Compound, Case, Method, Remark, "Defect level E(+1/-1) − E_v, hydrostatic strain with ΔV/V₀ = -1.5% [eV]", "Defect level E(+1/-1) − E_v, hydrostatic strain with ΔV/V₀ = +1.5% [eV]", ε(+1/-1) − E_VBM at -2% biaxial (001) strain [eV], ε(+1/-1) − E_VBM at +2% biaxial (001) strain [eV], "Thermodynamic transition level (+1/-1) relative to the valence band maximum, uniaxial stress along [100] giving -1% strain, energetically preferred orientation [eV]", "Thermodynamic transition level (+1/-1) relative to the valence band maximum, uniaxial stress along [100] giving +1% strain, energetically preferred orientation [eV]"
sapphire (Al2O3), "Au_i, in its lowest form at each charge", HSE06, a doubtful state; not checked against measurements, 5.793, 5.737, 5.826, 5.392, 5.758, 5.677